First-principles data

r2SCAN+D4 predicts that a neutral K vacancy (13-fold site) in K2Na2SSe (P4mm) (24-atom cell) has a total spin magnetic moment of the cell of 1 Bohr magnetons and a maximum local spin moment of 0.159 Bohr magnetons.
DFT (r2SCAN) predicts that a Re atom occupying a Si lattice site in HfSiO₄ (I4₁/amd, No. 141) (25% Re-doped) has a total spin magnetic moment of the cell of 3 Bohr magnetons and a maximum local spin moment of 1.375 Bohr magnetons.